First-principles data

Calculations on YRhBi$_{2}$ (space group P4/nmm) with r²SCAN+rVV10 yield a CIE L* of 78, a color coordinate a* of 1, a b* (CIELAB color) of 5 and a C*$_{ab}$ of 5. Calculations on Rb3InH6 (space group Cmc21) with r²SCAN shifted to the HSE06 gap yield a threshold energy for direct absorption of 1 per micrometer of 3.92 eV, a calculated onset–gap separation (E$_{onset}$ − E$_{gap}$) of 0.14 eV, a threshold energy for direct absorption of 10 per micrometer of 4.30 eV, an optical absorption coefficient for vertical transitions at a wavelength of 589 nm of 0.00 per μm and a η$_{max}$ of an ideal 0.5 μm thick solar cell (direct transitions only) of 0.1 %.